Simulation summary

FrNa2AsS4(100) slab [I-42m, no. 121], film thickness 3.6 Å by r2SCAN → calculated energy band gap 2.53 eV
Sn2La3BiPb2O12 [R3, no. 146] by HSE06 → calculated energy band gap 3.23 eV
Hf4GaAsN2(11-20) slab [P-6m2, no. 187], film thickness 6.6 Å by r2SCAN → calculated energy band gap 0.00 eV
RbScS2 [R-3m], (11-20) surface, 5.7 Å film by HISS → calculated energy band gap 3.04 eV
Ni3C [P6322, no. 182] by HSE06 → calculated energy band gap 0.00 eV
Sc4Ni3PtSe14 [R-3m] by LDA → calculated energy band gap 0.00 eV
YPSe [P21/m] by HSEsol → calculated energy band gap 0.00 eV
Hf2Si(100) slab [I4/mcm, no. 140], film thickness 9.8 Å by HISS → calculated energy band gap 0.00 eV
HfPd2Si2(100) slab [I4/mmm, no. 139], film thickness 7.8 Å by LDA → calculated energy band gap 0.00 eV
Ga6PSb2As3 [P1] by HSE06 → calculated energy band gap 0.97 eV
Pt2Ga3 [C2/m] by HSE12s+SOC → calculated energy band gap 0.00 eV
B2 LaTl(110) slab, film thickness 8.3 Å by r2SCAN → calculated energy band gap 0.00 eV